Calculated properties

ωB97M-V/SMD//B3LYP-D4 predicts that acid hydrolysis of the Sn–O bond in the SnO cluster model Sn(OH)-OSnOH by aqueous H3O⁺ (with 3 extra water molecules treated explicitly, 1 mol L⁻¹ etchant, via hydrolysis) (remark: this method missed its lab check; no saddle was found, so a constrained structure stands in for it; includes the metal's uptake of water; the metal may hold too few waters; forms with a further bridge, which can be much lower, were left out) has a Gibbs energy of the transition state relative to the separated reactants (Sn-O forms and Sn-O breaks, 25 °C) of -71.4 kJ/mol.